Q: What does rev-vdW-DF2 give for the reaction Rh(CH3C(O)CHC(CH2)O)(acac)2* → Rh(acac)2* + CH3C(O)CHC(CH2)O* on Rh(111) precovered with 23.5 B per nm² (1.57 nm² cell, acac: acetylacetonate) (remark: this method puts whole depositions too far uphill; the surface itself rearranges; the layer rearranges into a lower form than its reference; the layer rearranges into a higher form than its reference, and a lower one may exist; the layer has a lower arrangement that the search missed; the search may have missed a lower arrangement of the layer)?
A: The reaction energy at infinite separation of the adsorbed species is -3.13 eV.